DFT results

Within PBEsol+DMFT, NbZr3C2N2 [Cmmm] (lattice parameters set to HfZr3C2N2 values) is found to have a calculated E_gap of 0.00 eV.

Within r2SCAN+D4, AgMgZnGaS4 [I-4] is found to have a calculated E_gap of 2.46 eV.